Computed values

At the HSE06 hybrid DFT level, Bi_Se in Sn2S3Se in R-3m, No. 166 (on 1 of 4 sublattice sites) shows a theoretical gap between filled and empty levels of 0.000 eV and a largest spin moment on one atom of 0.293 μB.